DFT results

1. Ru2Al3 in I4/mmm, Co on Al's site, the 4e Al site: r2SCAN meta-GGA (remark: not checked against measurements) formation energy relative to the most stable Co site in the extreme Ru-rich limit, where a native defect has zero formation energy 0.00 eV, formation energy relative to the most stable Co site in the extreme Al-rich limit, where a native defect has zero formation energy 2.39 eV, relative formation energy of Co (most stable site = 0) at chemical potentials midway between the two limits 0.62 eV
2. TiSi2 in Fddd, Co on Ti's site, with a the shortest axis and c the longest: r2SCAN meta-GGA (remark: not checked against measurements) formation energy relative to the most stable Co site in the extreme Ti-rich limit, where a native defect has zero formation energy 1.44 eV, formation energy relative to the most stable Co site in the extreme Si-rich limit, where a native defect has zero formation energy 0.00 eV, relative formation energy of Co (most stable site = 0) at chemical potentials midway between the two limits 0.00 eV
3. WSi2 in I4/mmm, Co on Si's site: r2SCAN meta-GGA (remark: not checked against measurements) formation energy relative to the most stable Co site in the extreme W-rich limit, where a native defect has zero formation energy 0.00 eV, formation energy relative to the most stable Co site in the extreme Si-rich limit, where a native defect has zero formation energy 4.41 eV, relative formation energy of Co (most stable site = 0) at chemical potentials midway between the two limits 0.28 eV